r²SCAN+rVV10 run on wurtzite-type AlN(0001) layer contacted on both sides by grounded WSi2(110) electrodes, 8 cation planes thick, tetragonal WSi2 strained to fit the film, abrupt single-domain model, polarized from bottom to top, with one N vacancy in the outermost layer at the bottom interface, one per 75 Å², neutral cell, planes counted from the interface that the polarization points away from (remark: not checked against measurements; an electrode reconstructed) finished: out-of-plane component of the cation–anion relative polar displacement for cation layer 1 = 0.56 Å, out-of-plane component of the cation–anion relative polar displacement for cation layer 2 = 0.59 Å, out-of-plane component of the cation–anion relative polar displacement for cation layer 3 = 0.60 Å, out-of-plane component of the cation–anion relative polar displacement for cation layer 4 = 0.60 Å, out-of-plane component of the cation–anion relative polar displacement for cation layer 5 = 0.60 Å, out-of-plane component of the cation–anion relative polar displacement for cation layer 6 = 0.60 Å
r²SCAN+rVV10 run on FE Hf0.5Zr0.5O2(111) (Pca2_1) between (111)-oriented platinum plates with no voltage across them, 6 cation planes thick, ordered alloy, fcc Pt strained to fit the film, abrupt single-domain model, polarization counted from cubic fluorite, polarized from bottom to top, with one O vacancy just above cation plane 1 from the bottom (by its place in the cubic fluorite), on a site that is threefold in the bulk, one per 45 Å², neutral cell, planes counted from the interface that the polarization points away from (remark: not checked against measurements; an electrode reconstructed; the vacancy moved to another sort of site, and these values are for that one) finished: out-of-plane component of the cation–anion relative polar displacement for cation layer 1 = 0.09 Å, out-of-plane component of the cation–anion relative polar displacement for cation layer 2 = 0.17 Å, out-of-plane component of the cation–anion relative polar displacement for cation layer 3 = 0.18 Å, out-of-plane component of the cation–anion relative polar displacement for cation layer 4 = 0.18 Å, out-of-plane component of the cation–anion relative polar displacement for cation layer 5 = 0.18 Å, out-of-plane component of the cation–anion relative polar displacement for cation layer 6 = 0.24 Å